First-principles data

1. RuNiCu2Al4 (Pmmm): PET-OMat-S (machine-learned potential) bulk modulus 148 GPa